Calculated properties

[HSE06 on r²SCAN+rVV10 geometries] antipolar Pbca phase of ZrO2 with 6.25% Si substitution on the cation sublattice, Zr30Si2O64 SQS supercell, one configuration, matched to the polar phase's (001) plane at +3% biaxial strain, own lowest-energy orientation (remark: not checked against measurements): calculated band gap (counting any defect levels) = 5.09 eV
[DFT (PBEsol)] monoclinic (P21/c) Hf0.5Zr0.5O2 with Si on 6.25% of the cation sites, clamped to the polar phase's (001) plane at +1% biaxial strain, in its own lowest orientation, one quasi-random Hf15Zr15Si2O64 cell (remark: not checked against measurements): calculated band gap (counting any defect levels) = 3.89 eV
[hybrid DFT (HSE06)] HfO2 with the monoclinic P21/c structure and dual cation substitution by Ga (12.5%) and Ta (12.5%), stress-free, Hf24Ga4Ta4O64 SQS supercell, one configuration (remark: not checked against measurements): calculated band gap (counting any defect levels) = 5.07 eV
[HSE06 on r²SCAN+rVV10 geometries] tetragonal (P42/nmc) ZrO2 with Ge on 6.25% of the cation sites, clamped to the polar phase's (111) plane at -1% biaxial strain, in its own lowest orientation, one quasi-random Zr30Ge2O64 cell (remark: not checked against measurements): calculated band gap (counting any defect levels) = 5.84 eV
[DFT (LDA)] monoclinic (P21/c) HfO2 with Y on 3.12% and Gd on 3.12% of cation sites and compensating vacancies on 1.56% of O sites, stress-free, Hf30YGdO63 SQS supercell, one configuration (remark: not checked against measurements; 4f levels left out): calculated band gap (counting any defect levels) = 3.45 eV
[r²SCAN+rVV10] wurtzite GaN with Gd on 8.33% of the cation sites, (0001) film at +3% biaxial strain, one quasi-random Ga44Gd4N48 cell (remark: the same calculation in HSE06 missed its lab check; 4f levels left out): calculated band gap (counting any defect levels) = 1.89 eV
[HSE06 on r²SCAN+rVV10 geometries] w-Al0.75Sc0.25N:La with La at 8.33% of cation sites, stress-free, Al32Sc12La4N48 SQS supercell, one configuration (remark: this method missed its lab check): calculated band gap (counting any defect levels) = 3.77 eV
[HSE06 on r²SCAN+rVV10 geometries] B4 AlN with 4.17% cation deficiency and 4.17% nitrogen deficiency in the form of charge-compensating vacancies, relaxed lattice, Al46N46 simulation cell (remark: this method missed its lab check): calculated band gap (counting any defect levels) = 2.74 eV
[HSE06 on r²SCAN+rVV10 geometries] (Zn, Nb)-codoped w-GaN with Zn on 25% and Nb on 12.5% of cation sites, stress-free, one Ga30Zn12Nb6N48 SQS, homogeneous ferroelectric reversal along the path through the layered-hexagonal nonpolar reference: calculated band gap (at the transition state) = 2.05 eV
[r²SCAN+rVV10] Ba4Hf3O10 (space group I4/mmm, no. 139) (remark: this method missed its lab check): calculated band gap = 4.17 eV
[HSE06 on r²SCAN+rVV10 geometries] w-AlN:Sc with Sc at 27.1% of cation sites, (0001) film, biaxial strain ε = 0%, one Al35Sc13N48 quasirandom cell, lowest-lying unconstrained +P to −P path found, 48 f.u.: calculated band gap (at the transition state) = 4.12 eV
[optB86b-vdW] bilayer H-MoTe2 with 3R-type AbA BcB stacking, compressive normal stress of 8 GPa across the layers, letters run bottom to top, capital letters denote anions (remark: not checked against measurements): calculated band gap = 0.26 eV
[HSE06 on r²SCAN+rVV10 geometries] rutile TiO2 with 1 La for Ti and 1 Cl for O in 8 formula units, lowest arrangement found, stress-free, space group Imm2 (remark: not checked against measurements): calculated band gap = 4.02 eV
[HSE06 on r²SCAN+rVV10 geometries] wurtzite AlN with In on 25% of the cation sites, with the dopants filling whole columns along c, stress-free, Al36In12N48 cell, uniform polarization reversal through the layered hexagonal structure: calculated band gap (at the transition state) = 2.88 eV
[HSE06 on r²SCAN+rVV10 geometries] orthorhombic antipolar ZrO2 (space group No. 61, Pbca) containing aluminum on 6.25% of its cation sites and charge-balancing oxygen vacancies on 1.56% of its O sites, Zr30Al2O63 SQS supercell, one configuration, matched to the polar phase's (111) plane at +2% biaxial strain, own lowest-energy orientation (remark: not checked against measurements): calculated band gap (counting any defect levels) = 5.16 eV
[HSE06 on r²SCAN+rVV10 geometries] rutile-structured TiO2, pseudomorphic (111) layer on WO2, C2/c symmetry (remark: not checked against measurements): calculated band gap = 3.65 eV